{"compound": "Sc2AsSe", "space_group": "P63/mmc", "method": "DFT (r2SCAN)", "formation energy [eV per atom]": -1.79}
{"compound": "HfZr2Rh", "space_group": "P4/mmm, no. 123", "method": "DFT-PBEsol", "density of states within about 0.2 eV of the Fermi level [states/eV per atom]": 1.040, "mean Fermi velocity [10⁵ m/s]": 2.919, "shear modulus (Hill average) [GPa]": 49.53, "Young's modulus (Hill average) [GPa]": 132.1, "elastic constant C11 [GPa]": 192.4, "elastic constant C12 [GPa]": 113.7}
{"compound": "Sb2SO6", "space_group": "C2/c, no. 15", "method": "MACE-MPA-0+D3(BJ) (machine-learned potential)", "volume [Å³ per atom]": 13.9}
{"compound": "Sr3As2", "space_group": "P-3m1, no. 164", "method": "DFT (LDA)", "electron effective mass [electron masses]": 0.39}
{"compound": "ZrNi4Cu", "space_group": "F-43m, no. 216", "method": "DFT-PBEsol", "bulk modulus [GPa]": 200}
{"compound": "chalcopyrite ZnSiP2", "space_group": "I-42d, no. 122", "method": "hybrid DFT (HSE06)", "volume [Å³ per atom]": 19.0}
{"compound": "Cs2Rb2HFBr2", "space_group": "P2/m, no. 10", "method": "DFT (r2SCAN)", "mean distance from Rb to its 6 nearest neighbours [Å]": 3.292, "mean distance from Cs to its 6 nearest neighbours [Å]": 3.302}
{"compound": "SnGeSe4", "space_group": "C2/m, no. 12", "system": "-0.75% biaxial strain in the (100) plane", "method": "PET-OMAD-S+D3(BJ) (machine-learned potential)", "remark": "doubtful: it relaxed to a cell whose proportions differ from the given one's by over 8%; without LO-TO splitting", "highest zone-center phonon [cm⁻¹]": 256}